DFT results

Compound; Functional; Remark; Result
one selenium atom on free-standing monolayer hexagonal BN with a four-atom pore made by removing one B and its three neighbours; RPBE-D3(0) on r2SCAN+rVV10 geometries; "r2SCAN+rVV10 missed the one such barrier measured; bonds of the sheet break open; partly strain, at r2SCAN+rVV10's lattice constant"; "energy relative to the free atom (at the transition state for passing through) -2.51 eV; energy relative to an adatom on the pristine sheet (at the transition state for passing through) -2.10 eV"
one niobium atom on an unsupported InSe monolayer with one selenium vacancy on the upper side; r2SCAN+rVV10; "this method missed its lab check; the highest hop lies on one face, not in the crossing"; "energy relative to the free atom (at the transition state for passing through) -2.18 eV; energy relative to bulk Nb (at the transition state for passing through) 4.58 eV; energy relative to an adatom on the pristine sheet (at the transition state for passing through) 0.19 eV"
one Cd atom on free-standing pristine monolayer 1T-HfS2; r2SCAN+rVV10; "this method missed its lab check; may not be converged"; "energy relative to the free atom (at the transition state for passing through) 4.66 eV; energy relative to bulk Cd (at the transition state for passing through) 5.99 eV"
one Se atom on free-standing graphene with a divacancy whose 4 rim atoms are replaced by O; r2SCAN+rVV10; "r2SCAN+rVV10 missed the one such barrier measured; bonds of the sheet break open"; energy relative to the free atom (at the transition state for passing through) 0.81 eV
one F atom on free-standing pristine monolayer 1H-MoS2; HSE06-D3(BJ) on r2SCAN+rVV10 geometries; "r2SCAN+rVV10 missed the one such barrier measured; bonds of the sheet break open; partly strain, at r2SCAN+rVV10's lattice constant"; "energy relative to the free atom (at the transition state for passing through) 2.20 eV; energy relative to ½ F2 (at the transition state for passing through) 2.96 eV"